A C atom (bonded to 3 H and N; one of 4 alike) of intact adsorbed SiMe2(NMe2)2 on adsorbate-free Co(0001) (at a coverage of 1.19/nm²) was studied in r2SCAN ΔSCF on r2SCAN+rVV10 geometries (remark: not checked against measurements; the hole is probably overscreened in this small cell), where its core-level C 1s binding-energy shift (relative to C bonded to 3 H and N in gaseous SiMe2(NMe2)2, after adding the adsorbate-free surface's work function) equals -0.19 eV. Within HSE06 ΔSCF on r2SCAN+rVV10 geometries, a C atom (bonded to H, O and 2 C) of intact adsorbed iPrOH on aminated monoclinic HfO2(001), with 3.8 bridging NH2 and 3.8 bridging OH per nm² (coverage 0.95 per nm²) (remark: not checked against measurements; the surface is metastable, as it has a lower form) is found to have a core-level C 1s binding-energy shift (relative to C bonded to H, O and 2 C in gaseous iPrOH) of -0.47 eV.